Simulation summary

Formula, Symmetry, System, Method, Work function [eV]
(101)-oriented tetragonal ScPd5S surface, P4/mmm, "terminated by a half layer of Pd, with Pd and Pd beneath", DFT (r2SCAN), 4.31
(110)-oriented orthorhombic lanthanum diantimonide surface, Cmce, "terminated by LaSb (out of LaSb2), with Sb (out of LaSb2) and LaSb2 beneath", r²SCAN+rVV10, 3.79
(10-11)-oriented hexagonal Ni3Cu surface, P-6m2, "Ni-terminated, with Ni and Cu beneath", DFT (r2SCAN), 4.67
(11-21)-oriented hexagonal GdAgSi surface, P-62m, "terminated by 2 Si, with 2 Gd beneath", DFT (r2SCAN), 3.92
(0001)-oriented rhombohedral Hf2AlN surface, R-3m, "Al-terminated, with Hf beneath", DFT (r2SCAN), 4.06
(0001)-oriented rhombohedral Ca2MnPt3 surface, R-3m, "Ca-terminated, with 3 Pt beneath", DFT (r2SCAN), 2.14
(001)-oriented tetragonal Ag3Sn surface, I4/mmm, "terminated by 2 Ag, with AgSn beneath", DFT (r2SCAN), 4.07
Ba5InGa2, I4/mcm, "(101) surface, ending in Ba over Ga", DFT (r2SCAN), 2.46
(31-1)-oriented monoclinic Ti2V2C3 surface, C2/m, "V-terminated, with Ti2C3 beneath", DFT (r2SCAN), 4.14
SrAgAl6, P4/mmm, "(001) surface, ending in Al over 2 Al", DFT (r2SCAN), 4.29
(103)-oriented tetragonal Ba2Sc2Bi2S surface, I4/mmm, "ScS-terminated, with Bi beneath", r²SCAN+rVV10, 3.16
(010)-oriented orthorhombic LaRhGe2 surface, Cmcm, "Ge-terminated, with La beneath", DFT (r2SCAN), 4.42
(10-10)-oriented hexagonal HoMgIn surface, P-62m, "In-terminated, with Ho beneath", DFT (r2SCAN), 4.03
LaScCu2Si2, P-3m1, "(10-10) surface, ending in half a plane of LaSc over CuSi", DFT (r2SCAN), 2.61
(101)-oriented tetragonal TaMoN surface, P4/nmm, "Ta-terminated, with MoN beneath", DFT (r2SCAN), 4.64
(101)-oriented tetragonal CrMnAl surface, I4mm, "Cr-terminated, with Al beneath", DFT (r2SCAN), 3.92